First-principles data

rVV10 predicts that PbBi₂O₄ (space group R3̄m) has a directional harmonic mean hole mass ⟨1/m_h*⟩⁻¹ of 1.342 m₀, a G_VRH of 15.08 GPa, a modulus of elasticity (Hill average) of 42.09 GPa, a c11 of 116.7 GPa and a c12 of 98.41 GPa.